Computed values

tetragonal LiInO (P4/mmm) by MACE-MPA-0 (machine-learned potential) => average volume per atom 13.6 Å³ per atom
TaWC (P3m1) by r2SCAN => D(E) averaged from about 0.2 eV below to about 0.2 eV above E$_{F}$ 0.324 states/eV per atom, mean Fermi speed 6.893 10⁵ m/s